| Formula | Case | Method | Remark | Result |
|---|---|---|---|---|
| pseudomorphic Nb on clean TiN(100) | - | rev-vdW-DF2 | the same calculation in r2SCAN+rVV10 missed its lab check on wetting; the program warned about an electronic state | first-layer binding energy per atom with respect to isolated gas-phase atoms (positive if bound) 6.65 eV |
| intermediate in the aqueous cleavage of the B-F bond of [B(OH)3-F]⁻ by water | 3 further explicit waters, in pure water, dissociative path; at this point: with the bond broken and nothing in its place | ωB97M-V/SMD//B3LYP-D4 | - | net atomic charge of the boron centre from intrinsic atomic orbitals 0.96 e; IAO-derived partial atomic charge on the F being displaced -0.70 e |
| gaseous NiF2 | 10 Pa in 100 Pa of N2 | unimolecular rate theory on ωB97M(2)//PBE0-D3(BJ) | the same calculation in ωB97M-V missed its lab check on main-group rates; the program warned about an electronic state | log10(k_max / s⁻¹) for total one-step unimolecular decomposition at 100 °C, with k_max an upper bound -53.8; log10(k_max / s⁻¹) for total one-step unimolecular decomposition at 200 °C, with k_max an upper bound -40.2; log10(k_max / s⁻¹) for total one-step unimolecular decomposition at 300 °C, with k_max an upper bound -31.3; log10(k_max / s⁻¹) for total one-step unimolecular decomposition at 400 °C, with k_max an upper bound -25.1 |
| (-111)-oriented monoclinic HfO2 after surface hydroxylation (2.3 × 10¹⁴ terminal and 2.3 × 10¹⁴ bridging OH groups/cm²) | Cl atom (in Cl2HHfO; bonded to Hf) of the adsorbed product of the step O-HfCl3* + H2O → O-HfCl2(OH)* + HCl (earlier: HfCl4 binds at O-H and loses Cl as HCl), coverage 0.76 per nm² | PBEsol ΔSCF on r²SCAN+rVV10 geometries | its lab check passed, but had no case like this; the product may have lower forms | Cl 2p3/2 XPS binding energy referred to the vacuum level of the surface before adsorption and calibrated to a single measured peak 203.89 eV |